DFT results

When orthorhombic Ni4AlB4 [Immm] is calculated with a learned potential, Reuss's bound at 300 K, on a structure that the potential relaxed and DFT didn't, the MLFF Reuss bound on the bulk modulus at T = 300 K is 207.6 GPa.
When tetragonal CaCu4P2 [P42/mnm] is calculated with a learned potential, Reuss's bound at 300 K, on a structure that the potential relaxed and DFT didn't, the MLFF Reuss bound on the bulk modulus at T = 300 K is 103.1 GPa.